Simulation summary

r2SCAN gives Pd9Cu3B5 (P-62m) a real part of the relative permittivity at 633 nm of -3.1 and an imaginary part of the dielectric function at 633 nm of 23.

r²SCAN+rVV10 predicts that BaPdAs (I41md) has a real part of the relative permittivity at 633 nm of 0.16 and an imaginary part of the dielectric function at 633 nm of 9.6.

r2SCAN predicts that the Nb-Pd-Zn compound NbPdZn (Cmcm, #63) has a real part of the relative permittivity at 633 nm of -14 and an imaginary part of the dielectric function at 633 nm of 21.

r²SCAN+rVV10 predicts that Y8GeAs3Te4 (R-3m, #166) has a real part of the relative permittivity at 633 nm of 6.6 and an imaginary part of the dielectric function at 633 nm of 6.6.

r2SCAN predicts that CaLaAg2 (P4/mmm) has a real part of the relative permittivity at 633 nm of -5.7 and an imaginary part of the dielectric function at 633 nm of 8.9.

r²SCAN+rVV10 predicts that the Sr-Au-Bi compound Sr2Au2Bi (P4/mbm, #127) has a real part of the relative permittivity at 633 nm of 1.0 and an imaginary part of the dielectric function at 633 nm of 19.

r2SCAN gives Ca2In3Ga (Pmm2) a real part of the relative permittivity at 633 nm of -12 and an imaginary part of the dielectric function at 633 nm of 27.

r2SCAN gives Er2Au (Pnma) a real part of the relative permittivity at 633 nm of -0.65 and an imaginary part of the dielectric function at 633 nm of 20.

r2SCAN gives the Sc-Al compound ScAl2 (P6_3/mmc, #194) a real part of the relative permittivity at 633 nm of -0.49 and an imaginary part of the dielectric function at 633 nm of 28.

r2SCAN predicts that the Ta-Nb-W compound Ta5NbW6 (Immm, #71) has a real part of the relative permittivity at 633 nm of -3.5 and an imaginary part of the dielectric function at 633 nm of 15.

r2SCAN predicts that the Co-Hf-In compound Co2HfIn (Fm-3m, #225) has a real part of the relative permittivity at 633 nm of 10 and an imaginary part of the dielectric function at 633 nm of 17.

r2SCAN gives the Sc-Ni-Rh-In compound Sc5Ni2RhIn2 (P4/mbm, #127) a real part of the relative permittivity at 633 nm of -0.86 and an imaginary part of the dielectric function at 633 nm of 16.

r2SCAN predicts that yttrium aluminum silicide (Y3Al4Si2) (P-62m, #189) has a real part of the relative permittivity at 633 nm of 5.8 and an imaginary part of the dielectric function at 633 nm of 31.

r2SCAN gives the La-Cu-Ga compound La2Cu3Ga (Fmmm, #69) a real part of the relative permittivity at 633 nm of -11 and an imaginary part of the dielectric function at 633 nm of 9.2.

r2SCAN gives the Y-Pd-Al compound Y4Pd3Al16 (P4/mmm, #123) a real part of the relative permittivity at 633 nm of 4.0 and an imaginary part of the dielectric function at 633 nm of 27.

r2SCAN predicts that the Hf-Al-Pb compound Hf5AlPb2 (I4/mcm, #140) has a real part of the relative permittivity at 633 nm of 1.9 and an imaginary part of the dielectric function at 633 nm of 16.